Compound & Space group & Theory & Remark & Net magnetic moment [μB per atom] & experiment \\
\hline
YCu₂ScS₄ & P2/m, #10 & r2SCAN & - & 0.00 & - \\
In₇Ga₈Al₁₆IrO₄₈ & P1, #1 & r2SCAN & - & 0.00 & - \\
AsP₆ & P2, #3 & vdW-DF3-opt2 & - & 0.00 & - \\
Co₃B & I-4, #82 & r2SCAN & - & 1.13 & Co3B (Fe3C type, Pnma): saturation moment per atom 0.833 μB \\
Dy₇O₉F₃ & R3, #146 & r2SCAN & 4f moments left out & 0.00 & - \\
Y5Sb4 & Cmce & r2SCAN & - & 0.28 & - \\
CoMn₄N₄ & I4/m, #87 & r2SCAN & - & 0.00 & - \\
GeSi₉ & P-4, #81 & r2SCAN & - & 0.00 & - \\
K3NaSn2S6 & C2/m & r2SCAN+rVV10 & - & 0.00 & - \\
NiBe & Cmcm, #63 & r2SCAN & - & 0.00 & - \\
ThMnNi₄ & F-43m, #216 & r2SCAN & - & 0.85 & - \\
Rb₂LuScO₄ & C2/m, #12 & r2SCAN+rVV10 & - & 0.00 & - \\
SbO₂F & P2₁/c, #14 & r2SCAN+rVV10 & - & 0.00 & - \\
PdInSn & F-43m, #216 & r2SCAN & - & 0.00 & - \\
V₁₃O₁₆ & I-43m, #217 & r2SCAN & - & 0.00 & - \\
LuInF₆ & P2₁/m, #11 & r2SCAN & - & 0.00 & - \\
Ag₈PbMg₁₆CdGa₆S₃₂ & P-42m, #111 & r2SCANh & - & 0.00 & - \\
Y₃GaC & Pnma, #62 & r2SCAN & - & 0.00 & - \\
Y₂HfN₃ & Fddd, #70 & r2SCAN & - & 0.00 & - \\
Ca₅Au₂Pb₄ & Pbam, #55 & r2SCAN & - & 0.00 & - \\
AuPO₃ & P2₁/c, #14 & r2SCAN & - & 0.00 & - \\
IrIn & Cmcm, #63 & r2SCAN & - & 0.00 & - \\
Hf₂CuC & P6₃/mmc, #194 & r2SCAN & - & 0.00 & - \\
UPt₆Al & Cmmm, #65 & r2SCAN & - & 0.18 & - \\
Rh₄ZnTlGa₂ & I4/mmm, #139 & r2SCAN & - & 0.00 & - \\
Sr15SnW8O40 & P1 & r2SCAN & - & 0.00 & - \\
Sr₂Nb₂O₇ & P2₁, #4 & r2SCAN & - & 0.00 & - \\
LiAgCd₂Ga₂S₆ & Pc, #7 & HSE06 & - & 0.00 & - \\
ZnS & R3m, #160 & r2SCAN & - & 0.00 & - \\
CuPdO₃ & Cmmm, #65 & r2SCANh & - & 0.00 & - \\
NbAl₁₂ & R-3, #148 & r2SCAN & - & 0.00 & - \\
Cu₂Ti₅O₁₂ & P-1, #2 & r2SCAN+U+rVV10 & the magnetic order is undecided & 0.11 & - \\